Computed values

crystal & space group & case & method & remark & surface energy σ [J/m²] \\
\hline
AlSbO$_{4}$ (aluminum antimonate) & I4$_{1}$md & (211) surface & r2SCAN+rVV10 & may be polar & 2.08 \\